[r²SCAN] CaSc2Pd2 in P4/mbm, neutral H interstitial, 30-atom cell: largest shift of a host atom = 0.379 Å
[PBEsol] KMgH9C2O10 in P-1, neutral H interstitial, 46-atom cell: largest shift of a host atom = 0.281 Å
[r²SCAN] ScVCr2O6 in R3, neutral H interstitial, 40-atom cell: largest shift of a host atom = 0.171 Å
[r²SCAN] YTaN2O in Pmc21, neutral N vacancy (site 1 of 2), 40-atom cell: largest shift of a host atom = 0.396 Å
[r²SCAN] Ta4Nb3VC8 in P2/m, neutral native C interstitial, 32-atom cell: largest shift of a host atom = 0.553 Å
[r²SCAN] Mg2Zn4S5Se in Cm, neutral Cu interstitial, 36-atom cell: largest shift of a host atom = 0.120 Å
[r²SCAN] In3NAsSb in Cm, neutral In vacancy (site 1 of 3), 36-atom cell: largest shift of a host atom = 2.409 Å
[r²SCAN] Zr2AuAg in P4mm, neutral C interstitial, 32-atom cell: largest shift of a host atom = 0.465 Å
[r²SCAN] ScPtZn in Cmcm, neutral native Zn interstitial, 36-atom cell: largest shift of a host atom = 1.120 Å
[r2SCAN+D3(BJ)] Mg2Al2Se3Te2 in P-3m1, neutral Xe interstitial, 63-atom cell: largest shift of a host atom = 0.344 Å
[r²SCAN] Sc4CN in C2/m, neutral B interstitial, 36-atom cell: largest shift of a host atom = 0.073 Å
[r²SCAN] Bi2MnNiO6 in P21/c, neutral F interstitial, 40-atom cell: largest shift of a host atom = 0.733 Å
[r²SCAN] Ga3PAsSb in P1, neutral Cu interstitial, 24-atom cell: largest shift of a host atom = 0.178 Å
[r²SCAN] SrCa2Pt in Pnma, neutral O interstitial, 32-atom cell: largest shift of a host atom = 0.368 Å
[PBEsol] MnPt3Sb8 in R-3, neutral H interstitial, 24-atom cell (remark: not the ground state): largest shift of a host atom = 0.100 Å
[r²SCAN] MgZn3Si2O8 in C2, neutral O vacancy (site 1 of 4), 28-atom cell: largest shift of a host atom = 0.383 Å
[r2SCAN+D3(BJ)] W6PCl17 in Imm2, neutral Cl interstitial, 24-atom cell: largest shift of a host atom = 1.832 Å
[r²SCAN] ZrPdIn5 in P4/mmm, neutral In interstitial, 28-atom cell: largest shift of a host atom = 0.201 Å
[r²SCAN] CdHgZnS3 in P3m1, neutral Cu interstitial, 24-atom cell: largest shift of a host atom = 0.661 Å
[r²SCAN] BaSrBiSbO6 in R3, neutral native Sb interstitial, 30-atom cell: largest shift of a host atom = 1.779 Å
[r²SCAN] ZrRh5Si in P4/mmm, neutral Ar interstitial, 28-atom cell: largest shift of a host atom = 2.690 Å
[r2SCAN+D3(BJ)] TaPt2SSe5 in P3m1, neutral native Ta interstitial, 36-atom cell: largest shift of a host atom = 0.362 Å
[r2SCAN+rVV10] CdSn2S3 in Imm2, neutral native Cd interstitial, 30-atom cell: largest shift of a host atom = 1.665 Å
[r²SCAN] VNi2Al3 in P4/mmm, neutral N interstitial, 24-atom cell: largest shift of a host atom = 0.073 Å